First-principles data

* NaNbO2F2 (P21/c): r2SCAN+rVV10 minimum splitting between the top two valence bands near the VBM 0.00 eV, minimum eigenvalue of the hole effective-mass tensor 4.15 m_e, magnitude of the exchange splitting of the valence band edge 0.00 eV, vertical energy spacing from the valence band edge to the next band below 0.00 eV